Calculations on SnTaSe2 (P6_3/mmc) with rev-vdW-DF2 (remark: doubtful: it includes the strain energy of another functional's geometry) yield an E_f of -0.6 eV atom⁻¹.

With r2SCAN, we obtain for Cu substituting for Ni (13-fold site) in Fe3Co4Pt3Ni2 (Pm) (1 in 6) an energy of substitution of 0.2 eV.